We ran HSE06 on an As vacancy with added F near the interface of Al2O3 on As-terminated In0.5Ga0.5As(001) (1.1 Å into the In0.5Ga0.5As from interface 1, the upper As-terminated (001) face of In0.5Ga0.5As against Al2O3) (remark: one site in one model; shallow levels aren't counted) and found that its lowest-energy charge state with the Fermi level at the In₀.₅Ga₀.₅As valence band edge is 2 e and its stable defect charge state at E_F = E_C of In₀.₅Ga₀.₅As is 0.00 e.